CaYPd$_4$Au$_2$ (I4/mmm), wavelength: 633, thickness: 10 by PBEsol -> chroma C* 3, share of sunlight that a flat surface absorbs 46 %, transmittance of daylight through a film 10 nm thick 19 %, width of the hyperbolic range of photon energy 0.00 eV, contrast of the reflectance between polarisations at 633 nm 6 points
ScIr2P2 (P-3m1) by r2SCAN -> volume 16.0 Å³/atom
AgMgAlCl$_6$ (P312) by r²SCAN+rVV10 -> magnetic moment 0.00 μB/atom
Na$_3$VO$_4$ (Pmn2$_1$) by r²SCAN, for one domain at 0 K -> size of the longitudinal piezoelectric coefficient d along c 22.1 pC/N
Ga$_5$Cr$_3$O$_{12}$ (I2$_1$3) by r²SCAN+U -> largest atomic moment 2.44 μB, magnetisation 0.53 T, lead of parallel spins over the best other order 5 meV per magnetic atom
Cd$_2$Cl$_3$ (C2/m) by r²SCAN+rVV10 -> density 4.21 g/cm³, energy above competing phases 36 meV/atom, cohesive energy 2.57 eV/atom
YCdPb (I4/mmm) by r2SCAN -> formation energy -0.50 eV/atom
ScMg6 (R-3m) by r2SCAN -> density 2.00 g/cm³, energy above competing phases 26 meV/atom, cohesive energy 2.04 eV/atom, states at Fermi level 0.61 per eV per atom
Ca$_3$B$_2$N$_4$ (Pm$\bar{3}$m) by r2SCAN -> electronic permittivity 4.06, lowest optical vibration -104 cm⁻¹, highest vibration at Γ, with the longitudinal shift 1828 cm⁻¹
ZnIBr (P222$_1$) by r²SCAN+rVV10 -> formation energy -0.83 eV/atom
HfTaTl5Te (P4/nmm) by r²SCAN+rVV10 -> formation energy -0.17 eV/atom
NiRhH$_2$ (R$\bar{3}$m) by PBEsol -> density 9.55 g/cm³, states at Fermi level 0.61 per eV per atom